crystal, symmetry, system, functional, remark, result, expt.
Ga3NAs2, C2221, "neutral Ga vacancy (next to 1 N), 24-atom cell, from the pure elements", TM, doubtful: it includes the strain energy of another functional's geometry, formation energy 2.48 eV, -
ordered Cd0.4Zn0.6Se0.4Te0.6, "Cm, no. 8", -, PET-OMat-S (machine-learned potential), -, lowest optical phonon at the zone centre (negative if imaginary) 40.82 cm⁻¹, -
Y3Pt2Au3, P31m, "Zr substituting for Y, 1 in 9", rMS-RPBEl, doubtful: it includes the strain energy of another functional's geometry, substitution energy 0.59 eV, -
TaZrScO6 (100) surface, "P4_2nm, no. 102", 7.2 Å film, DFT-r2SCAN, -, electron affinity 4.04 eV, -
ordered Al0.25In0.5Ga0.25P0.75Sb0.25, "Pm, no. 6", -, vdW-DF3-opt1, -, formation energy -0.26 eV/atom, -
ScCuAlSn, Pmmm, -, OFR2, -, density of states within about 0.4 eV of the Fermi level 0.362 states/eV per atom, -
ordered Ta0.375Nb0.625P, "Amm2, no. 38", "W_Nb center (site 3 of 4), 1 in 10", DFT-r2SCAN, -, lattice constant a 3.331 Å; lattice constant b 6.652 Å; lattice constant c 22.78 Å; mean distance from the doped site to its 6 nearest neighbours 2.505 Å; change in volume per atom -0.793 %, -
RhIrBaO6, "P312, no. 149", "O_i⁰ center, 27-atom cell, from the pure elements", DFT-r2SCAN, -, formation energy 0.94 eV, -
Mg3SSe2 (100) surface, "Immm, no. 71", 9.5 Å film, r2SCAN+D4, -, surface energy 1.03 J/m2, -
HfZr2PtAu2Al3, Amm2, -, r2SCAN+SOC, -, density of states within about 0.4 eV of the Fermi level 0.358 states/eV per atom, -
GaPt10Ir2Mn3, "P4mm, no. 99", middle pair, DFT-HSE06, doubtful: it includes the strain energy of another functional's geometry, interaction energy of the pair (negative for attraction) 0.199 eV, -
AlZnCuPd, "P4mm, no. 99", "Li_Zn center, 1 in 8", r2SCAN-L, -, density of states within about 0.4 eV of the Fermi level 0.278 states/eV per atom, -
SnCaBa (001) surface, "Pnma, no. 62", 19.1 Å film, optPBE-vdW, -, electron affinity 2.39 eV, -
Nb2Pt, I4/mcm, -, HISS, -, computed band gap 0.00 eV, "Nb2Pt (P42/mnm): band gap 0 eV (a metal, no gap)"
FeMn5Ge3, "P6_3/mcm, no. 193", "V_Fe⁰ center, 36-atom cell", DFT-r2SCAN, -, density of states within about 0.4 eV of the Fermi level 0.555 states/eV per atom; spin polarisation near the Fermi level -40.46 %; net spin moment of the cell 74.09 μB; largest spin moment on one atom 3.557 μB, -
NbMoPt2Al4, Pmm2, "neutral Pt vacancy (next to 6 Al, 2 Mo, 2 Nb and 2 Pt), 32-atom cell", DFT-r2SCAN, -, mean outward shift of the defect site's first shell of neighbours -0.060 Å; largest shift of a host atom 1.135 Å, -
Sc4O (110) surface, "Cmce, no. 64", 8.4 Å film, DFT-r2SCAN, -, density of states within about 0.2 eV of the Fermi level 1.443 states/eV per atom, -
Rb2PoCl6 (101) surface, "I4/m, no. 87", 6.0 Å film, DFT-HSE06, -, computed band gap 4.47 eV, -
SrN (110) surface, "C2/m, no. 12", 9.0 Å film, DFT-r2SCAN, -, computed band gap 0.00 eV, -
LaBrI2, "P2_1/m, no. 11", "V_La⁰ center, 32-atom cell, from the pure elements", SevenNet-0+D3(BJ) (machine-learned potential), -, formation energy 6.18 eV, -
Co2Fe (001) surface, "C2/m, no. 12", 11.9 Å film, DFT-HSE06, -, computed band gap 0.00 eV, -
CrLiRbO4, "P31c, no. 159", "Cl_O center (5-fold site), 1 in 24", r2SCAN+rVV10, -, net spin moment of the cell 1 μB; largest spin moment on one atom 0.803 μB, -
La2Rh3PdGa4, C222, "Sn substituting for Ga (site 1 of 3), 1 in 12", DFT-HSE06, -, substitution energy 0.15 eV, -
ZrTi3Ge2, I4mm, -, DFT-r2SCAN, -, computed band gap 0.00 eV, -